Calculated properties

YSe (100) on AlGaAs$_2$ (001) [zincblende (100)] by r2SCAN+rVV10 → shortest interfacial contact distance 2.86 Å, interfacial dipole energy -0.92 eV